First-principles data

DFT-r2SCAN predicts that Bi₂In₂PdAg (F222, no. 22) has a frequency of the lowest Γ-point optical mode (negative values denote imaginary frequencies) of 38.25 1/cm.